Simulation summary

r²SCAN+rVV10 run on lead bismuth sulfide (Pb5Bi2S8) in Cmcm finished: calculated E_g = 0.74 eV
r²SCAN+U run on hafnium vanadium oxide (HfV2O6) in C2/m finished: bulk modulus B = 77 GPa